Calculated properties

- α-cristobalite SiO2(101) with 4.9 NH2 per 100 Å², etch step (*O)2SiF2 + HF(g) → (*O)SiF3 + *OH (HF breaking the Si-O back bond; once the site has reacted with 1 HF), 1.63 nm² surface cell: HSE06-D3(BJ)//r²SCAN+rVV10 with a CCSD(T) cluster correction (remark: not checked against measurements; the surface is metastable, as it has a lower form) ΔE_ads prior to reaction (< 0 when bound) -0.57 eV, reaction energy from separated reactants to product -0.03 eV